Calculated properties

With r2SCAN+rVV10, we obtain for rhombohedral Ca₂PI (space group R3̄m) a density of 3.38 g/cm³, an energy above competing phases of -67 meV/atom and a cohesive energy of 4.00 eV/atom.
Calculations on trigonal IrCaRbH₆ (space group P3m1) with r2SCAN yield a density of 4.14 g/cm³, an energy above competing phases of 29 meV/atom and a cohesive energy of 3.21 eV/atom.
Calculations on hexagonal SnNaP (space group P6₃mc) with r2SCAN+rVV10 yield a density of 3.80 g/cm³, an energy above competing phases of -40 meV/atom and a cohesive energy of 3.11 eV/atom.
With PBEsol, we obtain for hexagonal ZrScTe₂ (space group P6̄m2) a density of 6.83 g/cm³ and a states at Fermi level of 0.82 per eV per atom.
With r2SCAN, we obtain for cubic TcNb₃H₈ (space group Pm3̄m) a density of 7.07 g/cm³, an energy above competing phases of 20 meV/atom, a cohesive energy of 3.88 eV/atom and a states at Fermi level of 0.30 per eV per atom.
With r2SCAN+rVV10, we obtain for rhombohedral Nb₂AuLiO₆ (space group R3) a density of 7.01 g/cm³, an energy above competing phases of 185 meV/atom and a cohesive energy of 5.89 eV/atom.
With r2SCAN, we obtain for Mg4Ti4C3O5 (space group R-3m) a density of 4.30 g/cm³, an energy above competing phases of 23 meV/atom, a cohesive energy of 6.13 eV/atom and a states at Fermi level of 0.14 per eV per atom.
Calculations on orthorhombic CuAg₂SbS₄ (space group Pmn2₁) with r2SCAN yield a density of 4.91 g/cm³, an energy above competing phases of 23 meV/atom and a cohesive energy of 3.21 eV/atom.
Measurements on Li3NbS4 (rock salt) find a density of 2.92 g/cm³ (powder, mechanochemically prepared, may contain amorphous phase, gas pycnometry). With r2SCAN, we obtain for Li3NbS4 (space group I-42m) a density of 2.31 g/cm³ and a cohesive energy of 4.21 eV/atom.
As measured, SnCu2BaSe4 (orthorhombic, Ama2) has a density of 5.501 g/cm³ (X-ray density). With r2SCAN, we obtain for orthorhombic SnCu₂BaSe₄ (space group I222) a density of 5.27 g/cm³, an energy above competing phases of 38 meV/atom and a cohesive energy of 3.74 eV/atom.
Calculations on hexagonal CuSr₂AsF₂ (space group P6₃/mmc) with r2SCAN yield a density of 5.01 g/cm³, an energy above competing phases of 53 meV/atom and a cohesive energy of 4.56 eV/atom.
Calculations on rhombohedral MgBaTe₂ (space group R3̄m) with r2SCAN+rVV10 yield a density of 5.11 g/cm³, an energy above competing phases of 97 meV/atom and a cohesive energy of 3.74 eV/atom.
Calculations on tetragonal BaNaOI (space group P4/nmm) with rev-vdW-DF2 yield a density of 4.26 g/cm³ and an energy above competing phases of 224 meV/atom.
Calculations on monoclinic Zr₃Cs₂Se₆ (space group Cm) with r2SCAN+rVV10 yield a density of 5.12 g/cm³, an energy above competing phases of 20 meV/atom, a cohesive energy of 4.87 eV/atom and a states at Fermi level of 0.41 per eV per atom.
With r2SCAN+rVV10, we obtain for monoclinic SnAg₂Br₆ (space group Cm) a density of 5.28 g/cm³, an energy above competing phases of 64 meV/atom and a cohesive energy of 2.63 eV/atom.
Calculations on wurtz-stannite CdLi₂GeS₄ with r2SCAN yield a density of 3.18 g/cm³, an energy above competing phases of -11 meV/atom and a cohesive energy of 3.49 eV/atom.
With r2SCAN, we obtain for orthorhombic Zn₂Ho (space group Imma) a density of 8.49 g/cm³, an energy above competing phases of -50 meV/atom and a states at Fermi level of 0.53 per eV per atom.
With r2SCAN+rVV10, we obtain for monoclinic SrBrCl₃ (space group P2₁/m) (no spin) a density of 2.98 g/cm³ and a cohesive energy of 3.21 eV/atom.
Calculations on tetragonal GaLiSiTe₄ (space group I4̄) with r2SCAN yield a density of 4.67 g/cm³ and a cohesive energy of 3.06 eV/atom.
With r2SCAN, we obtain for triclinic Li₃B₇O₁₂ (space group P1̄) a density of 2.32 g/cm³, an energy above competing phases of -6 meV/atom and a cohesive energy of 6.33 eV/atom.
Calculations on SrPd2Ag3 (space group P6/mmm) with r2SCAN yield a density of 8.54 g/cm³, an energy above competing phases of -4 meV/atom and a states at Fermi level of 0.28 per eV per atom.
With r2SCAN, we obtain for tetragonal AlLiRb₂F₆ (space group P4/mmm) a density of 3.88 g/cm³ and a cohesive energy of 4.61 eV/atom.
Calculations on orthorhombic PdRb₃P (space group Cmcm) with r2SCAN+rVV10 yield a density of 3.61 g/cm³, a cohesive energy of 2.35 eV/atom and a states at Fermi level of 0.331 per eV per atom.
Calculations on orthorhombic BiSrO₂Br (space group Cmcm) with r2SCAN+rVV10 yield a density of 6.56 g/cm³, an energy above competing phases of -81 meV/atom and a cohesive energy of 4.52 eV/atom.